Simulation summary

At the r2SCAN with a full core hole level, an O atom (neighbours Ga at 1.90 Å (which has 4 O), In at 2.24 Å (5 O), In at 2.24 Å (6 O), In at 2.30 Å (6 O)) in amorphous In-Ga oxide (In:Ga = 3:1) (defect-free, quenched sample 2, 1 eV broadening, energy scale calibrated to ZnO's measured peak) (remark: not checked against measurements; a learned potential made the glass) shows a σ_peak (O K-edge absorption, 1st of 2 peaks) of 1.42 Mb and an O K-edge XAS intensity at the top of peak 2 of 2 (as a cross section) of 0.74 Mb. At the r2SCAN with half a core hole level, an O atom (neighbours Zn at 1.98 Å (which has 4 O), In at 2.10 Å (6 O), In at 2.15 Å (6 O), In at 2.28 Å (6 O)) in a-InGaZnO (In:Ga:Zn = 5:1:6) (pristine structure from quench run 3, 1 eV line broadening, absolute energy scale set by the measured peak of ZnO) (remark: not checked against measurements; a learned potential made the glass) shows a σ_peak (O K-edge absorption, 1st of 4 peaks) of 0.92 Mb, an O K-edge XAS intensity at the top of peak 2 of 4 (as a cross section) of 0.92 Mb, an O K-edge NEXAFS cross section at the 3rd of 4 maxima of 1.00 Mb and an O K-edge NEXAFS peak height (absolute cross section, 4th of 4 peaks) of 0.38 Mb. At the LAK with a full core hole on r2SCAN geometries level, an O atom (neighbours Zn at 1.96 Å (which has 4 O), In at 2.15 Å (5 O), In at 2.16 Å (6 O), In at 2.25 Å (6 O)) in a-InGaZnO (In:Ga:Zn = 2:1:2) (pristine structure from quench run 4, 1 eV line broadening, absolute energy scale set by the measured peak of ZnO) (remark: not checked against measurements; a learned potential made the glass) shows a σ_peak (O K-edge absorption, 1st of 3 peaks) of 0.89 Mb, an O K-edge XAS intensity at the top of peak 2 of 3 (as a cross section) of 0.78 Mb and an O K-edge NEXAFS cross section at the 3rd of 3 maxima of 0.35 Mb. According to r2SCAN with a full core hole, an O atom (neighbours Ga at 1.84 Å (which has 4 O), Zn at 2.04 Å (5 O), In at 2.13 Å (6 O)) in glassy InGaZnO4 (pristine structure from quench run 8, 1 eV line broadening, absolute energy scale set by the measured peak of ZnO) (remark: not checked against measurements; a learned potential made the glass) has a σ_peak (O K-edge absorption, 1st of 2 peaks) of 1.09 Mb and an O K-edge XAS intensity at the top of peak 2 of 2 (as a cross section) of 0.69 Mb. At the r2SCAN with a full core hole level, an O atom (of a hydroxyl; neighbours Zn at 2.03 Å (which has 4 O), In at 2.14 Å (6 O), In at 2.44 Å (6 O); H at 0.973 Å; 0.97 Å from the defect) at interstitial H (charge +1; as a hydroxyl; nearest metals Zn at 2.4 Å, In at 2.6 Å, In at 2.6 Å, Ga at 2.9 Å and Ga at 3.0 Å) in a-InGaZnO (In:Ga:Zn = 1:2:1) (smeared by 1 eV, energy axis anchored to the peak position measured for ZnO) (remark: not checked against measurements; a learned potential made the glass) shows a σ_peak (O K-edge absorption, 1st of 2 peaks) of 1.16 Mb and an O K-edge XAS intensity at the top of peak 2 of 2 (as a cross section) of 0.66 Mb. At the LAK with a full core hole on r2SCAN geometries level, an O atom (neighbours Zn at 1.90 Å (which has 4 O), Zn at 1.98 Å (4 O), In at 2.13 Å (5 O), In at 2.57 Å (6 O)) in amorphous In-Zn oxide (In:Zn = 1:3) (defect-free, quenched sample 3, 1 eV broadening, energy scale calibrated to ZnO's measured peak) (remark: not checked against measurements; a learned potential made the glass) shows a σ_peak (O K-edge absorption, 1st of 2 peaks) of 1.04 Mb and an O K-edge XAS intensity at the top of peak 2 of 2 (as a cross section) of 0.48 Mb. At the r2SCAN with half a core hole level, an O atom (of a hydroxyl; neighbours Ga at 1.91 Å (which has 5 O), In at 2.23 Å (6 O), Zn at 2.24 Å (6 O); H at 0.994 Å; 0.99 Å from the defect) at interstitial H (charge +1; as a hydroxyl; nearest metals Ga at 2.3 Å, Zn at 2.5 Å, In at 2.6 Å, In at 2.9 Å and Ga at 2.9 Å) in a-InGaZnO (In:Ga:Zn = 1:3:6) (smeared by 1 eV, energy axis anchored to the peak position measured for ZnO) (remark: not checked against measurements; a learned potential made the glass) shows a σ_peak (O K-edge absorption, 1st of 3 peaks) of 0.73 Mb, an O K-edge XAS intensity at the top of peak 2 of 3 (as a cross section) of 1.46 Mb and an O K-edge NEXAFS cross section at the 3rd of 3 maxima of 0.49 Mb. According to r2SCAN with a full core hole, an O atom (neighbours Ga at 1.84 Å (which has 4 O), Zn at 1.97 Å (4 O), In at 2.21 Å (6 O)) in amorphous In-Ga-Zn oxide (In:Ga:Zn = 3:1:1) (defect-free, quenched sample 3, 1 eV broadening, energy scale calibrated to ZnO's measured peak) (remark: not checked against measurements; a learned potential made the glass) has a σ_peak (O K-edge absorption, 1st of 4 peaks) of 1.01 Mb, an O K-edge XAS intensity at the top of peak 2 of 4 (as a cross section) of 0.75 Mb, an O K-edge NEXAFS cross section at the 3rd of 4 maxima of 0.73 Mb and an O K-edge NEXAFS peak height (absolute cross section, 4th of 4 peaks) of 0.63 Mb. At the r2SCAN with half a core hole level, an O atom (neighbours Ga at 1.86 Å (which has 4 O), Zn at 1.97 Å (4 O), In at 2.06 Å (5 O)) in a-InGaZnO (In:Ga:Zn = 1:1:4) (pristine structure from quench run 1, 1 eV line broadening, absolute energy scale set by the measured peak of ZnO) (remark: not checked against measurements; a learned potential made the glass) shows a σ_peak (O K-edge absorption, 1st of 3 peaks) of 1.14 Mb, an O K-edge XAS intensity at the top of peak 2 of 3 (as a cross section) of 1.20 Mb and an O K-edge NEXAFS cross section at the 3rd of 3 maxima of 0.53 Mb. At the LAK with a full core hole on r2SCAN geometries level, an O atom (neighbours Ga at 1.81 Å (which has 4 O), In at 2.01 Å (5 O), Zn at 2.07 Å (4 O)) in a-InGaZnO (In:Ga:Zn = 2:2:1) (pristine structure from quench run 4, 1 eV line broadening, absolute energy scale set by the measured peak of ZnO) (remark: not checked against measurements; a learned potential made the glass) shows a σ_peak (O K-edge absorption, 1st of 2 peaks) of 0.84 Mb and an O K-edge XAS intensity at the top of peak 2 of 2 (as a cross section) of 0.71 Mb. At the r2SCAN with a full core hole level, an O atom (neighbours In at 2.11 Å (which has 5 O), In at 2.15 Å (5 O), In at 2.27 Å (6 O), In at 2.36 Å (6 O)) in glassy In2O3 (pristine structure from quench run 1, 1 eV line broadening, absolute energy scale set by the measured peak of ZnO) (remark: not checked against measurements; a learned potential made the glass) shows a σ_peak (O K-edge absorption, 1st of 3 peaks) of 1.00 Mb, an O K-edge XAS intensity at the top of peak 2 of 3 (as a cross section) of 0.86 Mb and an O K-edge NEXAFS cross section at the 3rd of 3 maxima of 0.41 Mb. According to r2SCAN with half a core hole, an O atom (neighbours Zn at 1.95 Å (which has 5 O), Zn at 1.96 Å (4 O), Zn at 2.07 Å (4 O), In at 2.20 Å (4 O); 3.38 Å from the defect) at an O vacancy (charge 0; the missing O was bonded to 2 In and 2 Zn; nearest metals Zn at 1.7 Å, In at 1.7 Å, In at 2.3 Å, Zn at 3.0 Å and Ga at 3.5 Å) in amorphous In-Ga-Zn oxide (In:Ga:Zn = 1:1:2) (1 eV broadening, energy scale calibrated to ZnO's measured peak) (remark: not checked against measurements; a learned potential made the glass; the structure isn't a minimum in HSE06) has a σ_peak (O K-edge absorption, 1st of 2 peaks) of 1.52 Mb and an O K-edge XAS intensity at the top of peak 2 of 2 (as a cross section) of 0.60 Mb. At the r2SCAN with a full core hole level, an O atom (neighbours In at 2.05 Å (which has 5 O), In at 2.08 Å (6 O), In at 2.11 Å (6 O)) in a-InGaZnO (In:Ga:Zn = 4:1:1) (pristine structure from quench run 3, 1 eV line broadening, absolute energy scale set by the measured peak of ZnO) (remark: not checked against measurements; a learned potential made the glass) shows a σ_peak (O K-edge absorption, 1st of 2 peaks) of 0.93 Mb and an O K-edge XAS intensity at the top of peak 2 of 2 (as a cross section) of 0.77 Mb. At the r2SCAN with a full core hole level, an O atom (neighbours Ga at 1.85 Å (which has 5 O), In at 2.07 Å (5 O), In at 2.09 Å (6 O)) in amorphous ternary oxide containing indium and gallium in a mole ratio of 1 to 1 (pristine structure from quench run 2, 1 eV line broadening, absolute energy scale set by the measured peak of ZnO) (remark: not checked against measurements; a learned potential made the glass) shows a σ_peak (O K-edge absorption, 1st of 4 peaks) of 1.03 Mb, an O K-edge XAS intensity at the top of peak 2 of 4 (as a cross section) of 0.75 Mb, an O K-edge NEXAFS cross section at the 3rd of 4 maxima of 0.78 Mb and an O K-edge NEXAFS peak height (absolute cross section, 4th of 4 peaks) of 0.43 Mb. At the r2SCAN with a full core hole level, an O atom (neighbours Zn at 1.97 Å (which has 5 O), In at 2.10 Å (5 O), In at 2.21 Å (5 O), In at 2.48 Å (5 O)) in a-InGaZnO (In:Ga:Zn = 2:1:1) (pristine structure from quench run 4, 1 eV line broadening, absolute energy scale set by the measured peak of ZnO) (remark: not checked against measurements; a learned potential made the glass) shows a σ_peak (O K-edge absorption, 1st of 4 peaks) of 0.93 Mb, an O K-edge XAS intensity at the top of peak 2 of 4 (as a cross section) of 0.87 Mb, an O K-edge NEXAFS cross section at the 3rd of 4 maxima of 0.52 Mb and an O K-edge NEXAFS peak height (absolute cross section, 4th of 4 peaks) of 0.58 Mb. According to r2SCAN with a full core hole, an O atom (neighbours Zn at 1.99 Å (which has 4 O), Zn at 1.99 Å (4 O), Ga at 2.05 Å (5 O), In at 2.10 Å (5 O)) in a-InGaZnO (In:Ga:Zn = 5:1:3) (pristine structure from quench run 3, 1 eV line broadening, absolute energy scale set by the measured peak of ZnO) (remark: not checked against measurements; a learned potential made the glass) has a σ_peak (O K-edge absorption, 1st of 3 peaks) of 1.01 Mb, an O K-edge XAS intensity at the top of peak 2 of 3 (as a cross section) of 0.95 Mb and an O K-edge NEXAFS cross section at the 3rd of 3 maxima of 0.46 Mb. At the r2SCAN with a full core hole level, an O atom (neighbours Ga at 1.85 Å (which has 4 O), Ga at 1.88 Å (4 O), In at 2.12 Å (5 O); 2.57 Å from the defect) at an O vacancy (charge 0; the missing O was bonded to 1 In, 1 Ga and 1 Zn; nearest metals Zn at 1.5 Å, Ga at 1.6 Å, In at 2.5 Å, Ga at 3.1 Å and Ga at 3.1 Å) in a-InGaZnO (In:Ga:Zn = 1:3:2) (smeared by 1 eV, energy axis anchored to the peak position measured for ZnO) (remark: not checked against measurements; a learned potential made the glass) shows a σ_peak (O K-edge absorption, 1st of 5 peaks) of 0.79 Mb, an O K-edge XAS intensity at the top of peak 2 of 5 (as a cross section) of 0.80 Mb, an O K-edge NEXAFS cross section at the 3rd of 5 maxima of 0.94 Mb, an O K-edge NEXAFS peak height (absolute cross section, 4th of 5 peaks) of 0.45 Mb and an O K-edge NEXAFS peak height (absolute cross section, 5th of 5 peaks) of 0.40 Mb.